Simulation summary

HSE06 with spin–orbit coupling run on HgₓCd₁₋ₓTe (x = 0.6875)/Hg₀.₃₇₅Cd₀.₆₂₅Se₀.₂₅Te₀.₇₅ on CdTe(001) finished: conduction band step from the first layer to the second layer = 0.178 eV, valence band step from the second layer to the first layer = 0.189 eV, computed energy gap of the first layer = 0.105 eV, computed energy gap of the second layer = 0.472 eV
HSE06 with spin–orbit coupling run on GaAs₁₋ₓSbₓ (x = 0.6875)/InₓAl₁₋ₓAs (x = 0.125) on In₀.₂₃₂₅Ga₀.₇₆₇₅As(001) finished: conduction band step from the first layer to the second layer = -0.0435 eV, valence band step from the second layer to the first layer = 1.21 eV, computed energy gap of the first layer = 0.731 eV, computed energy gap of the second layer = 1.90 eV
HSE06 with spin–orbit coupling run on InₓGa₁₋ₓAs (x = 0.4375)/Al₀.₅Ga₀.₅As₀.₇₅Sb₀.₂₅ on GaAs(001) finished: conduction band step from the first layer to the second layer = 0.652 eV, valence band step from the second layer to the first layer = 0.00750 eV, computed energy gap of the first layer = 0.784 eV, computed energy gap of the second layer = 1.44 eV
HSE06 with spin–orbit coupling run on Ge/GaAs₁₋ₓSbₓ (x = 0.5) on In₀.₁₈₇₅Al₀.₁₂₅Ga₀.₆₈₇₅As(110) (remark: this method failed a lab check: barrier for electrons) finished: conduction band step from the first layer to the second layer = 0.320 eV
HSE06 with spin–orbit coupling run on InAs/Al0.6875Ga0.3125As0.375Sb0.625 on InP(001) finished: conduction band step from the first layer to the second layer = 1.20 eV, valence band step from the second layer to the first layer = -0.127 eV, computed energy gap of the first layer = 0.319 eV, computed energy gap of the second layer = 1.39 eV
a dielectric-dependent hybrid with spin–orbit coupling run on Ba₀.₅Pb₀.₅Hf₀.₂₅Sn₀.₇₅O₃/SrHfₓSn₁₋ₓO₃ (x = 0.25) on Ba₀.₅Pb₀.₅Hf₀.₂₅Sn₀.₇₅O₃(001) (remark: this method failed a lab check: barrier for electrons) finished: conduction band step from the first layer to the second layer = 0.272 eV
HSE06 with spin–orbit coupling run on In0.5625Al0.1875Ga0.25As/In0.25Al0.75As0.875Sb0.125 on InP(001) finished: conduction band step from the first layer to the second layer = 0.681 eV, valence band step from the second layer to the first layer = 0.0930 eV, computed energy gap of the first layer = 0.882 eV, computed energy gap of the second layer = 1.66 eV
HSE06 with spin–orbit coupling run on InAs/In0.125Al0.75Ga0.125As0.625Sb0.375 on InP(001) finished: conduction band step from the first layer to the second layer = 1.10 eV, valence band step from the second layer to the first layer = 0.110 eV, computed energy gap of the first layer = 0.319 eV, computed energy gap of the second layer = 1.53 eV
HSE06 with spin–orbit coupling run on InAs/In0.3125Al0.6875As0.6875Sb0.3125 on In0.75Al0.25As(001) finished: conduction band step from the first layer to the second layer = 1.02 eV, valence band step from the second layer to the first layer = 0.0532 eV, computed energy gap of the first layer = 0.316 eV, computed energy gap of the second layer = 1.39 eV
HSE06 with spin–orbit coupling run on CdTe/Zn0.25Mg0.75Te on CdTe(001) finished: conduction band step from the first layer to the second layer = 0.771 eV, valence band step from the second layer to the first layer = 0.433 eV, computed energy gap of the first layer = 1.27 eV, computed energy gap of the second layer = 2.47 eV
HSE06 with spin–orbit coupling run on InₓGa₁₋ₓAs (x = 0.875)/In₀.₀₆₂₅Al₀.₃₁₂₅Ga₀.₆₂₅As₀.₁₂₅Sb₀.₈₇₅ on InP(001) finished: conduction band step from the first layer to the second layer = 1.11 eV, valence band step from the second layer to the first layer = -0.543 eV, computed energy gap of the first layer = 0.369 eV, computed energy gap of the second layer = 0.933 eV
HSE06 with spin–orbit coupling run on InAs/Al₀.₅Ga₀.₅As₀.₃₁₂₅Sb₀.₆₈₇₅ on InP(001) finished: conduction band step from the first layer to the second layer = 1.16 eV, valence band step from the second layer to the first layer = -0.223 eV, computed energy gap of the first layer = 0.319 eV, computed energy gap of the second layer = 1.26 eV
HSE06 with spin–orbit coupling run on InₓGa₁₋ₓAs (x = 0.6875)/In₀.₁₈₇₅Al₀.₇₅Ga₀.₀₆₂₅As₀.₅Sb₀.₅ on In₀.₇₅Al₀.₂₅As(001) finished: conduction band step from the first layer to the second layer = 1.19 eV, valence band step from the second layer to the first layer = -0.00257 eV, computed energy gap of the first layer = 0.405 eV, computed energy gap of the second layer = 1.59 eV
HSE06 with spin–orbit coupling run on InₓGa₁₋ₓAs (x = 0.875)/In₀.₃₁₂₅Al₀.₆₈₇₅As₀.₈₁₂₅Sb₀.₁₈₇₅ on InAs(001) finished: conduction band step from the first layer to the second layer = 0.875 eV, valence band step from the second layer to the first layer = 0.0163 eV, computed energy gap of the first layer = 0.256 eV, computed energy gap of the second layer = 1.15 eV
HSE06 with spin–orbit coupling run on Ge/GaAs₁₋ₓSbₓ (x = 0.5625) on GaAs₀.₇₅Sb₀.₂₅(110) (remark: this method failed a lab check: barrier for electrons) finished: conduction band step from the first layer to the second layer = 0.383 eV
HSE06 with spin–orbit coupling run on AlₓGa₁₋ₓN (x = 0.6875)/GaN on GaN(101̄0) finished: conduction band step from the first layer to the second layer = -0.695 eV, computed energy gap of the first layer = 4.28 eV, computed energy gap of the second layer = 3.22 eV
HSE06 with spin–orbit coupling run on Si0.8125Ge0.1875/Si0.5Ge0.5 on Si0.75Ge0.25(001) finished: conduction band step from the first layer to the second layer = 0.193 eV, valence band step from the second layer to the first layer = -0.298 eV, computed energy gap of the first layer = 1.01 eV, computed energy gap of the second layer = 0.902 eV
HSE06 with spin–orbit coupling run on InₓAl₁₋ₓAs (x = 0.6875)/InₓAl₁₋ₓSb (x = 0.4375) on GaSb(110) finished: conduction band step from the first layer to the second layer = 0.886 eV, valence band step from the second layer to the first layer = -0.647 eV, computed energy gap of the first layer = 0.580 eV, computed energy gap of the second layer = 0.819 eV
HSE06 with spin–orbit coupling run on AlₓGa₁₋ₓAs (x = 0.3125)/ZnSe on GaAs₀.₆₂₅P₀.₃₇₅(110) (remark: this method failed a lab check: barrier for electrons) finished: conduction band step from the first layer to the second layer = -0.232 eV
HSE06 with spin–orbit coupling run on GaN/AlN on Al₀.₅Ga₀.₅N(101̄0) finished: conduction band step from the first layer to the second layer = 1.19 eV, computed energy gap of the first layer = 3.38 eV, computed energy gap of the second layer = 5.47 eV [experimental value: the interface of GaN with AlN: conduction band offset 2.05 eV (in size, along [0001])]
HSE06 with spin–orbit coupling run on InₓGa₁₋ₓAs (x = 0.4375)/Al₀.₂₅Ga₀.₇₅As₀.₆₂₅Sb₀.₃₇₅ on GaAs(001) finished: conduction band step from the first layer to the second layer = 0.664 eV, valence band step from the second layer to the first layer = -0.269 eV, computed energy gap of the first layer = 0.784 eV, computed energy gap of the second layer = 1.18 eV
a dielectric-dependent hybrid with spin–orbit coupling run on β-Ga₂O₃/β-(AlₓGa₁₋ₓ)₂O₃ (x = 0.75) on β-Al₁.₂₅Ga₀.₇₅O₃(010) finished: conduction band step from the first layer to the second layer = 1.58 eV, computed energy gap of the first layer = 5.26 eV, computed energy gap of the second layer = 7.00 eV
HSE06 with spin–orbit coupling run on In₀.₂₅Ga₀.₇₅As₀.₇₅Sb₀.₂₅/Al₀.₇₅Ga₀.₂₅As₀.₃₁₂₅Sb₀.₆₈₇₅ on InP(001) finished: conduction band step from the first layer to the second layer = 0.742 eV, valence band step from the second layer to the first layer = 0.0158 eV, computed energy gap of the first layer = 0.534 eV, computed energy gap of the second layer = 1.29 eV
HSE06 with spin–orbit coupling run on Ge/Si₁₋ₓGeₓ (x = 0.8125) on Ge(001) finished: conduction band step from the first layer to the second layer = -0.00922 eV, valence band step from the second layer to the first layer = 0.117 eV, computed energy gap of the first layer = 0.716 eV, computed energy gap of the second layer = 0.824 eV